1. TaSi2 (P6222), Li on Si's site, rich limits set by the pure elements or spontaneous vacancies, ignoring other compounds: PBEsol on r2SCAN geometries (remark: not checked against measurements) dissolution energy of Li from bulk Li (Ta-rich) 0.19 eV, dissolution energy of Li from bulk Li (Si-rich) 1.06 eV